Simulation summary

compound & symmetry & system & method & remark & lattice thermal conductivity suppression (1 − κ$_L$/κ$_L$,0) at 300 K [%] & defect-induced thermal resistivity at 300 K [m K/kW] \\
\hline
3C-SiC & F-43m & $\mathrm{W_{C}}$ defect, 1E20 defects/cm3 of charge +2, W relaxes away from the ideal site, phonon scattering by carriers not included & HSE06 (partly with r2SCAN force constants) + T-matrix and Boltzmann transport & the same calculation in r2SCAN missed its lab check on dopants that give free carriers; the defect's scattering is probably a little low; may not be converged in the phonon mesh; from a small supercell, whose images affect the defect strongly & 76 & 5.8 \\